Calculated properties

crystal; case; theory; remark; result
gas-phase reaction TaCl4(NEt2) → TaCl4 + NEt2; -; ωB97M-V//PBE0-D3(BJ); not checked against measurements; "bond dissociation enthalpy (BDE) at 298 K 299.6 kJ/mol; Gibbs free energy change of the reaction at 298 K and 1 bar 240 kJ/mol; Gibbs free energy change of the reaction at 500 K and 1 bar 200 kJ/mol; Gibbs free energy change of the reaction at 700 K and 1 bar 160 kJ/mol"
gas-phase reaction ZnHCl → ZnH + Cl; -; r²SCAN-D4//PBE0-D3(BJ); -; bond dissociation enthalpy (BDE) at 298 K 452.1 kJ/mol
the gas-phase reaction Cu(OiPr) → Cu + OiPr; -; PBE0-D3(BJ); not checked against measurements; "bond dissociation enthalpy (BDE) at 298 K 237.3 kJ/mol; reaction entropy at a temperature of 298 K and a pressure of 1 bar 127 J/(mol K)"
gas-phase reaction Zr(NMe2)(OH)3 → Zr(NMe2)(OH)2 + OH; -; r²SCAN-D4//PBE0-D3(BJ); not checked against measurements; bond dissociation enthalpy (BDE) at 298 K 501.8 kJ/mol
the gas-phase reaction Se(NH2)2 → Se(NH2) + NH2; -; CCSD(T)//PBE0-D3(BJ); not checked against measurements; bond dissociation enthalpy (BDE) at 298 K 230.5 kJ/mol
gas-phase reaction S(NEtMe)2 → S(NEtMe) + NEtMe; -; ωB97M-V//PBE0-D3(BJ); not checked against measurements; "bond dissociation enthalpy (BDE) at 298 K 199.7 kJ/mol; Gibbs free energy change of the reaction at 298 K and 1 bar 137 kJ/mol; Gibbs free energy change of the reaction at 500 K and 1 bar 94 kJ/mol; Gibbs free energy change of the reaction at 700 K and 1 bar 52 kJ/mol"
gas-phase reaction BHCl2 → BCl2 + H; -; ωB97M-V//PBE0-D3(BJ); not checked against measurements; "bond dissociation enthalpy (BDE) at 298 K 443.7 kJ/mol; Gibbs free energy change of the reaction at 298 K and 1 bar 409 kJ/mol; Gibbs free energy change of the reaction at 500 K and 1 bar 384 kJ/mol; Gibbs free energy change of the reaction at 700 K and 1 bar 359 kJ/mol"
the gas-phase reaction Ir(thd)(C2H4)2 → Ir(C2H4)2 + thd; thd: 2,2,6,6-tetramethyl-3,5-heptanedionato; ωB97M-V//PBE0-D3(BJ); not checked against measurements; "bond dissociation enthalpy (BDE) at 298 K 369.4 kJ/mol; Gibbs free energy change of the reaction at 298 K and 1 bar 298 kJ/mol; Gibbs free energy change of the reaction at 500 K and 1 bar 248 kJ/mol; Gibbs free energy change of the reaction at 700 K and 1 bar 198 kJ/mol"
gas-phase reaction Sn(NH2)2 → Sn(NH2) + NH2; -; ωB97M(2)//PBE0-D3(BJ); not checked against measurements; bond dissociation enthalpy (BDE) at 298 K 322.0 kJ/mol
gas-phase reaction TiFCl3 → TiFCl2 + Cl; -; r²SCAN-D4//PBE0-D3(BJ); -; bond dissociation enthalpy (BDE) at 298 K 409.8 kJ/mol
gas-phase reaction AlH2(CF3) → AlH(CF3) + H; -; ωB97M(2)//PBE0-D3(BJ); not checked against measurements; bond dissociation enthalpy (BDE) at 298 K 355.1 kJ/mol
the gas-phase reaction SbCl3(C2H4) → SbCl3 + C2H4; -; PBE0-D3(BJ); "not checked against measurements; a ligand is only loosely held"; "bond dissociation enthalpy (BDE) at 298 K 16.5 kJ/mol; reaction entropy at a temperature of 298 K and a pressure of 1 bar 113 J/(mol K)"